Within DFT-r2SCAN, the (112̄0) face of hexagonal V₄SnC₂Se (P6̄m2) (6.2 Å thick film) is found to have a mean distance to the nearest neighbour of 2.146 Å, a distance between the film's outermost nuclei of 5.981 Å and a shortest distance between two atoms of 1.942 Å.
Within r²SCAN+rVV10, trigonal Ti₆Pb₂O (P3̄m1) is found to have a volume of 16 Å³/atom.
Within DFT-r2SCAN, a film with its surfaces parallel to the (100) planes of TiNi₂Al₅ (around 8 Å in thickness, indices relative to the ordered structure's axes, outermost Al exchanged for Si) is found to have a work function of 4.8 eV.
An isolated sheet of monoclinic Mo₂SSeTe₂ (Cm) (layer count 3) was studied in rVV10, where its hole mass (harmonic mean over directions) equals 1.632 m_e.